DFT results

The etch step (*Ge)GeI3 + I(g) → *Ge• + GeI4(g) (I• breaking the last Ge-Ge back bond) on Ge(111) covered by 1 ML H (one per top Ge atom) (1.25 nm² cell) was studied in r2SCAN+rVV10 (remark: other bonds change too; without the halogen atom's spin-orbit coupling), where its zero-point contribution to the energy of the transition state above the separated reactants equals 0.00 eV.
Within r2SCAN+rVV10, the reaction O-H* + AlMe3 → O-AlMe2* + CH4 (first ligand exchange) on monoclinic HfO₂(-111) surface, hydroxylated to 2.3 terminal OH nm⁻² and 2.3 bridging OH nm⁻², with 2.3 H₂O nm⁻² (1.31 nm² cell) is found to have a zero-point vibrational contribution to the energy of the activated complex, relative to the separated reactants of -0.03 eV and a ΔE_ZPE of the overall reaction, from separated reactants to separated products of 0.03 eV.
Within r2SCAN+rVV10, the reaction La-O + H2O → La-OH + H-O of one molecule with one La-O bond in La₂O₃ glass (at one 2.34 Å bond picked as typical, with the attacked La bonded to 7 O, and the leaving O to 4 La at angles of 96°, 102° and 102° to the bond) (remark: a learned potential made the glass; other bonds change too; rough, as the saddle's unstable mode wasn't resolved; the attacked bond doesn't fully break) is found to have a ZPE correction to the TS energy (relative to the gas-phase molecule and the empty glass) of 0.06 eV.
The etch step (*N)2(*NH)Si(OH) + HF(g) + NH3(g) → (*N)(*NH)SiF(OH) + *NH + NH3(g) (HF breaking the Si-N back bond (to *N), with NH3 as the proton's relay) on β-Si3N4(0001) with 6.0 OH and 6.0 NH per nm² (1.50 nm² cell) was studied in r2SCAN+rVV10 (remark: the saddle covers only a later part of the step; the surface is metastable, as it has a lower form), where its zero-point energy difference, transition state minus isolated reactants equals 0.11 eV.
Within r2SCAN+rVV10, the reaction Ca-O + H2 → Ca-H + H-O of one molecule with one Ca-O bond in CaMgSi₂O₆ glass (at one 2.47 Å bond picked as typical, with the attacked Ca bonded to 5 O, and the leaving O to 1 Si, 2 Mg and 1 Ca at angles of 92°, 97° and 117° to the bond) (remark: a learned potential made the glass; other bonds change too; rough, as the saddle's unstable mode wasn't resolved; includes a lasting rearrangement of the glass) is found to have a ZPE correction to the TS energy (relative to the gas-phase molecule and the empty glass) of 0.17 eV.
Within r2SCAN+rVV10, the reaction Al-O + HF → Al-F + H-O of one molecule with one Al-O bond in MgAl₂O₄ glass (at one 1.76 Å bond picked for a low transition state, with the attacked Al bonded to 4 O, and the leaving O to 2 Al and 1 Mg at angles of 109° and 151° to the bond) (remark: a learned potential made the glass; other bonds change too; rough, as the saddle's unstable mode wasn't resolved; the attacked bond doesn't fully break; a higher saddle may lie on the way) is found to have a ZPE correction to the TS energy (relative to the gas-phase molecule and the empty glass) of 0.05 eV.
The reaction Cl(g) + H* → HCl(g) (abstraction by a radical) at a surface Si atom on Si(111):H (1.15 nm² cell) was studied in r2SCAN+rVV10 (remark: a state is metallic, and so sensitive to the k-mesh; other bonds change too), where its zero-point correction to ETS − E(separated reactants) equals -0.06 eV.